DFT results

interstitial hydrogen at the coincidence interface joining Si-terminated CoSi₂(111) and N-terminated WC-type TaN(0001), one solute atom per 0.86 nm², matched at 7:12 surface cells, rotated by 10.9°, TaN strained by -2.2% and -2.2% by DFT (r2SCAN) (remark: not checked against measurements; an idealized interface, with no sites tried inside the TaN; a lower structure may exist; the clean interface may be only metastable) → segregation energy at the most stable site, relative to an interstitial site in bulk CoSi₂ (negative = favourable) -0.91 eV
Si(100)-(2×1) with two H per dimer, one on each dimer atom, reaction MoOF4 → MoOF3* + F* (opening one of the surface's Si-Si bonds), 1.18 nm² cell, gas at 10 Pa by transition-state theory on optB88-vdW//r2SCAN+rVV10 (remark: r2SCAN+rVV10 missed its lab check on sticking probabilities; a lower path may exist; a spin crossing wasn't calculated; a structure isn't fully relaxed; an electron probably moves on adsorption; the product can fall back, so it assumes a further step that takes 1 s; with estimated vibrations) → lg(r_net / s⁻¹) per site, competing pathways excluded, T = 150 °C -8.4, lg(r_net / s⁻¹) per site, competing pathways excluded, T = 250 °C -7.9, lg(r_net / s⁻¹) per site, competing pathways excluded, T = 350 °C -8.6, lg(r_net / s⁻¹) per site, competing pathways excluded, T = 450 °C -9.2
amorphous Ga-Zn-O with Ga:Zn = 5:1, O atom (bonded to 1 Ga and 2 Zn at 1.88 to 1.93 Å), defect-free, quenched sample 1 by r2SCAN with semicore states (remark: such values missed their lab check; a learned potential made the glass) → ¹⁷O quadrupolar coupling constant C_Q 5.39 MHz
gaseous ReBr5⁺, doublet, cation of: rhenium pentabromide by B2GP-PLYP-D3(BJ)//ωB97X-D3(BJ) → ΔE_elec (quartet − doublet) 0.68 eV